DFT results

- amorphous-phase InGaZnO4, O atom (neighbours Ga at 1.85 Å (which has 4 O), Zn at 2.05 Å (4 O), Zn at 2.13 Å (5 O), In at 2.15 Å (5 O); 3.01 Å from the defect) at an O vacancy (charge 0; the missing O was bonded to 1 In, 1 Ga and 1 Zn; nearest metals Ga at 1.8 Å, In at 2.1 Å, Zn at 2.4 Å, Ga at 2.8 Å and Ga at 3.2 Å), spectrum broadened by 1 eV, photon energies calibrated using the experimental ZnO peak: r2SCAN with a full core hole (remark: not checked against measurements; a learned potential made the glass; it may ionize in a larger cell) σ_peak (O K-edge absorption, 1st of 5 peaks) 1.15 Mb, cross section at the 2nd of 5 maxima in the O K-edge NEXAFS 1.08 Mb, O K-edge NEXAFS cross section at the 3rd of 5 maxima 0.74 Mb, O K-edge absorption cross section at the 4th of 5 peaks 0.57 Mb, O K-edge absorption cross section at the 5th of 5 peaks 0.46 Mb